- amorphous mixed oxide of indium, gallium and zinc in the atomic proportions 1:3:6, O atom (bonded to 1 Ga and 3 Zn; 2.79 Å from the defect) at interstitial H (charge -1; as H on metal; nearest metals Zn at 1.6 Å, Zn at 1.8 Å, Zn at 2.6 Å, Ga at 2.9 Å and Ga at 3.4 Å): LAK on r²SCAN geometries (remark: such values missed their lab check; a learned potential made the glass; usually not the lowest form at this charge; includes a lasting rearrangement of the glass) quadrupole coupling C_Q of ¹⁷O 3.65 MHz
- the gas-phase protolysis RuCl3I + HI → RuCl2I2 + HCl: PBE0-D3(BJ) on a saddle from the learned potential OrbMol-v2 (remark: not checked against measurements; DFT didn't confirm this saddle; a ground state's spin is unsure) transition-state electronic energy relative to the separated reactants (singlet path) 18.7 kJ/mol
- aqueous SiF3-NHBH2, before any attack on the bond shown by the dash: ωB97M-V/SMD//B3LYP-D4 Si-N Wiberg bond order (bond to the leaving group) 0.76, intrinsic atomic orbital charge on the central Si 2.12 e, intrinsic atomic orbital charge on the leaving N -1.01 e, HOMO energy -11.646 eV, LUMO energy (may be a diffuse state) 0.733 eV
- monoclinic HfO2(001) on amorphous SiO2, Si atom (bonded to 4 O at 1.57 to 1.75 Å; 2.6 Å from the defect's centre; 1.1 Å into the amorphous SiO2 from the interface) at an O vacancy (charge +2; 1.9 Å into the amorphous SiO2 from the interface) in a stack: HSE06 ΔSCF (remark: atoms' shifts narrowly missed their lab check; one small model of the interface; includes a wider rearrangement of the stack; the frozen core made Si's shifts 12% too large in test molecules) core-level Si 2p binding-energy shift (relative to the mean line inside the amorphous SiO2 without the defect) 0.84 eV